Within DFT (r2SCAN), CuNbF6 (P-31c) is found to have a mean Bader charge (Cu) of 1.04 e, a mean Bader charge (Nb) of 3.06 e and a mean Bader charge (F) of -0.68 e.

Ti2MnPt9 intermetallic (P4/mmm) was studied in DFT (r2SCAN), where its resistivity times mean free path along worst axis equals 19.4 ×10⁻¹⁶ Ω m².

Within DFT (r2SCAN), Pa6PS5 (C2/m) is found to have a magnetisation of 0.093 T and a spin polarisation at Fermi level of 30 %.

Ba2MnPt3Sn4 intermetallic (P-4m2) was studied in DFT (r2SCAN), where its electrons per atom (filled shells, Ba 5p) equals 6.0, its band centre from the Fermi level (filled shells, Ba 5p) equals -13.37 eV, its electrons per atom (filled shells, Mn 3d) equals 5.5, its band centre from the Fermi level (filled shells, Mn 3d) equals -3.37 eV, its electrons per atom (filled shells, Pt 5d) equals 9.2 and its band centre from the Fermi level (filled shells, Pt 5d) equals -3.22 eV.